Computed values

Crystal	Symmetry	System	Method	Remark	Result
rhombohedral TaSiC2	R3m, #160	-	PET-OMAD-S (machine-learned potential)	-	lowest optical phonon at the zone centre (negative if imaginary) 139.7 cm⁻¹
monoclinic Pt3PdGeSi3	Pm, #6	+2% uniaxial strain parallel to [010]	DFT (r2SCAN)	-	longest distance from Pt to its first shell of neighbours 3.023 Å; mean transverse strain -0.678 %
CuI (copper(I) iodide)	-	2D form	DFT-LDA	-	ionization energy 4.63 eV
monoclinic Fe2GaP	P2_1, #4	-	DFT (PBEsol)	-	density of states within about 0.2 eV of the Fermi level 0.828 states/eV per atom; spin polarisation near the Fermi level -64.65 %; largest spin moment on one atom 1.066 μB
trigonal Mo2S2SeTe	P3m1, #156	(0001) in-plane biaxial strain of +3%, no out-of-plane cell relaxation	PBE+D3(BJ)	-	energy relative to the unstrained cell 23.52 meV/atom; mean in-plane stress, positive in tension 6.293 GPa
La2ScIn9	P-3m1	+2% biaxial strain in the (0001) plane	DFT (PBEsol)	-	density of states within about 0.4 eV of the Fermi level 0.505 states/eV per atom; mean in-plane stress, positive in tension 2.012 GPa
Ga2NP	P-6m2	on the lattice of Al2NP	DFT (r2SCAN)	doubtful: the gap is so narrow that the bands may be crossed or inverted	calculated smallest direct gap 0.473 eV
WSeTe	-	2D form	hybrid DFT (HSE06)	doubtful	electron affinity 3.83 eV